Sr2SiGeS6 (#225) by PBEsol (remark: doubtful: the cell and its end members may not have kept one structure) => energy of mixing from SrSiS3 and SrGeS3 in the Pm-3m structure -12.10 meV/atom